Simulation summary

bare zinc-blende ZnS(110), Si atom (bonded to N and 3 C) of intact adsorbed SiMe3(NMe2), coverage 0.82 per nm² by PBEsol ΔSCF on r2SCAN+rVV10 geometries (remark: its lab check passed, but had no case like this) -> core-level Si 2p3/2 binding energy (from the vacuum level of the adsorbate-free surface, calibrated to one measured line) 106.28 eV
clean CoSi<sub>2</sub>(111) surface with Si–Co–Si trilayer termination, surface Si atom (bonded to 3 Co and 2 Si, and to Cl of the adsorbate; 0.1 Å below the adsorbate-free surface's top heavy atom; one of 2 alike) beside intact adsorbed SnCl4, coverage 0.91 per nm² by RPBE ΔSCF on r2SCAN+rVV10 geometries (remark: its lab check passed, but had no case like this; partly dissociated, with a bond stretched by over 18%; at best metastable, as a reacted form is lower) -> core-level Si 2p3/2 binding energy (from the Fermi level, calibrated to one measured line) 99.42 eV, core-level Si 2p3/2 binding-energy shift (relative to the substrate's own line) -0.08 eV